Simulation summary

According to r2SCAN+U+rVV10, Ba1 Cl6 Mn1 Tl2 in P2₁/c, monoclinic has a nearest-neighbour bond length d(Mn–Cl) of 2.54 Å, a nearest-neighbour bond length d(Ba–Cl) of 3.02 Å and a nearest-neighbour bond length d(Tl–Cl) of 3.09 Å.
According to DFT (r2SCAN), TaV2Au2 in I4/mmm has a Ta 5d projected DOS at the Fermi level (states/eV per Ta atom) of 0.60, a V 3d projected DOS at the Fermi level (states/eV per V atom) of 0.72 and an Au 5d projected DOS at the Fermi level (states/eV per Au atom) of 0.086.
According to DFT (r2SCAN), ZrTi3Pd2 in P4mm has a free-carrier plasma frequency of 3.75 eV, an rms band velocity at the Fermi level of 3.51 ×10⁵ m/s, a resistivity–mean free path product (ρλ) of 13.7 ×10⁻¹⁶ Ω m², a minimum plasma frequency of 2.92 eV, a maximum Drude plasma frequency of 4.10 eV and a ρ × λ (best axis) of 11.5 ×10⁻¹⁶ Ω m².
According to DFT (r2SCAN), Ca2 Ge3 Ni4 Si1 in P4̄m2, tetragonal has a Ni 3d PDOS per atom integrated over occupied states of 8.9, an occupied Ni 3d band centre relative to EF of -2.14 eV, a Ge 4s PDOS per atom integrated over occupied states of 1.5, an occupied Ge 4s band centre relative to EF of -9.05 eV, a Ge 4p PDOS per atom integrated over occupied states of 3.3 and an occupied Ge 4p band centre relative to EF of -3.30 eV.